Simulation summary

| compound | space group | system | method | maximum first-shell Zr–neighbour separation r_max [angstrom] | out-of-plane strain normal to (001) [%] |
|---|---|---|---|---|---|
| Zr2SrBaO6 | Amm2 | +3% biaxial strain in the (001) plane | DFT-PBEsol | 2.174 | -2.186 |